HSE predicts that Ga incorporated on the Si sublattice in alpha-quartz silica (in its lowest form at each charge) (remark: not checked against measurements) has an E(+/0) - E$_{VBM}$ of 0.17 eV, a pressure derivative of the (+1/0) level position above the valence-band maximum of 15 meV/GPa and a pressure coefficient of E$_{C}$ − ε(+1/0) of 90 meV/GPa. HSE gives As incorporated on the Hf sublattice in monoclinic hafnium oxide (remark: the host's gap may be too narrow; this method missed its lab check) an E(+/−) - E$_{VBM}$ of 2.33 eV and an E$_{CBM}$ - E(+/−) of 3.36 eV.